DFT results

In3GaTeSe3 (space group Pmn21), neutral Se-on-Ga antisite, 32-atom cell, from the pure elements
functional: LDA
remark: doubtful: it includes the strain energy of another functional's geometry
formation energy E_f: 1.87 eV